First-principles data

Task: estimate the PBEsol on r2SCAN geometries result for one impact of a neutral 25 eV F atom on clean Si(100)-p(2×2) with buckled dimers (0 K slab, normal-incidence trajectory whose line lies 1.79 Å from one Si at the top and 0.84 Å from another Si 1.4 Å under the top, taken at the projectile's force maximum) (remark: not checked against measurements; one trajectory, not a mean).
Answer: potential energy (relative to the slab at rest and the projectile far away) 4.62 eV

Q: What does r²SCAN give for one impact of a neutral 25 eV Ar atom on amorphous SiO2 with surface densities of 2.1 OSi(CH3)3 per nm² and 2.1 OH per nm² (normal incidence, impact parameter 1.65 Å to H (1.5 Å above the top) and 0.92 Å to O (1.2 Å below the top), slab at 0 K, at the instant of peak force on the projectile) (remark: not checked against measurements; one trajectory, not a mean; a learned potential made the glass)?
A: The potential energy (relative to the slab at rest and the projectile far away) is 6.90 eV.

Task: estimate the r2SCAN+rVV10 on r2SCAN geometries result for one impact of a neutral 25 eV Ar atom on fluorinated monoclinic HfO2(-111) at a coverage of 18.3 F nm⁻² (incident at 75° from the normal, on a line that passes 0.66 Å from F 1.8 Å above the top and 1.29 Å from F 1.0 Å above the top, slab at 0 K, at the moment of the greatest force on the projectile) (remark: not checked against measurements; one trajectory, not a mean).
Answer: potential energy (relative to the slab at rest and the projectile far away) 5.11 eV